DFT results

HSE06 on r2SCAN geometries predicts that a Ga atom (neighbours O at 1.83, 1.85, 1.85 and 1.88 Å; nearest metal Ga at 2.82 Å; 5.21 Å from the defect) at an O vacancy holding one H (charge 0; as H on metal; the missing O was bonded to 3 Ga; nearest metals Ga at 1.8 Å, Ga at 2.3 Å, Ga at 2.8 Å, Ga at 3.1 Å and Ga at 3.6 Å) in amorphous form of Ga2O3 (remark: not checked against measurements; a learned potential made the glass; this method's Ga and In couplings were 30 to 70% too small in two measured radicals; the isotropic part lacks core polarization; this form is never the stable one in HSE06) has a Fermi contact term of the ⁶⁹Ga nucleus of 39.6 MHz, a ⁶⁹Ga principal hyperfine coupling (smallest in magnitude) of 35.7 MHz, a ⁶⁹Ga hyperfine tensor eigenvalue of second-largest magnitude of 36.1 MHz and a ⁶⁹Ga HFC tensor principal value of greatest magnitude of 46.9 MHz.
LAK on r2SCAN geometries predicts that a Ga atom (neighbours O at 1.86, 1.91 and 1.92 Å; nearest metal Ga at 2.92 Å; 2.04 Å from the defect) with the most spin in its sphere at an O vacancy holding one H (charge 0; as H on metal; the missing O was bonded to 2 Ga and 1 Zn; nearest metals Ga at 1.8 Å, Ga at 2.0 Å, Zn at 2.4 Å, Ga at 3.6 Å and Ga at 3.6 Å) in amorphous gallium zinc oxide with an atomic Ga:Zn ratio of 2:1 (remark: not checked against measurements; a learned potential made the glass; it may ionize in a larger cell; the isotropic part lacks core polarization; this form is never the stable one in HSE06) has a Fermi contact term of the ⁶⁹Ga nucleus of 4238 MHz, a ⁶⁹Ga principal hyperfine coupling (smallest in magnitude) of 4164 MHz, a ⁶⁹Ga hyperfine tensor eigenvalue of second-largest magnitude of 4167 MHz and a ⁶⁹Ga HFC tensor principal value of greatest magnitude of 4385 MHz.
r²SCAN predicts that a Ga atom (neighbours O at 1.85, 1.92, 1.92, 1.94 and 2.02 Å; nearest metal Ga at 2.88 Å; 4.95 Å from the defect) at an O vacancy with one H 2.3 Å away (charge 0; as H on metal; the missing O was bonded to 3 Ga; the metals nearest to the vacant site are Ga at 1.8 Å, Ga at 2.0 Å, Ga at 2.2 Å, Ga at 3.1 Å and Zn at 3.4 Å) in amorphous gallium zinc oxide with an atomic Ga:Zn ratio of 5:1 (remark: not checked against measurements; a learned potential made the glass; this method's Ga and In couplings were 30 to 70% too small in two measured radicals; the isotropic part lacks core polarization; this form is never the stable one in HSE06) has a Fermi contact term of the ⁶⁹Ga nucleus of 67.7 MHz, a ⁶⁹Ga principal hyperfine coupling (smallest in magnitude) of 65.7 MHz, a ⁶⁹Ga hyperfine tensor eigenvalue of second-largest magnitude of 65.9 MHz and a ⁶⁹Ga HFC tensor principal value of greatest magnitude of 71.4 MHz.
r²SCAN predicts that a Ga atom (neighbours O at 1.82, 1.92, 1.95, 2.00 and 2.02 Å; nearest metal Ga at 2.78 Å; 6.78 Å from the defect) at an O vacancy holding one H (charge 0; as H on metal; the missing O was bonded to 2 In, 1 Ga and 1 Zn; nearest metals Ga at 1.8 Å, Zn at 2.0 Å, In at 2.3 Å, In at 3.6 Å and In at 3.7 Å) in a-InGaZnO4 cooled at a rate of 270 × 10¹² K/s (remark: not checked against measurements; a learned potential made the glass; this method's Ga and In couplings were 30 to 70% too small in two measured radicals; the isotropic part lacks core polarization; this form is never the stable one in HSE06) has a Fermi contact term of the ⁶⁹Ga nucleus of 75.9 MHz, a ⁶⁹Ga principal hyperfine coupling (smallest in magnitude) of 72.2 MHz, a ⁶⁹Ga hyperfine tensor eigenvalue of second-largest magnitude of 72.5 MHz and a ⁶⁹Ga HFC tensor principal value of greatest magnitude of 82.9 MHz.